formula; system; theory; remark; result
methylated amorphous SiO2 with 2.8 Si-CH3/nm² and 1.4 OH/nm² (model of SiOCH); "reaction O-[C3H9Si]* + Ir(acac)3 → O-Ir(acac)2* + [C3H9Si]acac (Ir(acac)3 = tris(acetylacetonato)iridium) at a full inhibitor layer of (dimethylamino)trimethylsilane (bound by SiMe3(NMe2) + H* → SiC3H9* + C2H7N; 0.7 per nm²), simulation cell cross-section 1.45 nm²"; optB88-vdW//r2SCAN+rVV10; "not checked against measurements; from a constrained structure, not a true saddle; one patch of a glass that a learned potential made; the slab may have a lower form"; transition-state energy referenced to the reactants at infinite separation 2.81 eV
pristine Ru(0001); "reaction [C3H7O]* + HfCp(NMe2)3 → NMe2* + [C3H7O]Hf(C5H5)(NMe2)2 (HfCp(NMe2)3 = (cyclopentadienyl)tris(dimethylamido)hafnium) at a full inhibitor layer of isopropanol (bound by iPrOH → C3H7O* + ½ H2; 3.8 per nm²), simulation cell cross-section 1.57 nm²"; optB88-vdW//r2SCAN+rVV10; "not checked against measurements; an unconfirmed saddle"; "transition-state energy referenced to the reactants at infinite separation 0.95 eV; Ea from the adsorbed state 1.77 eV"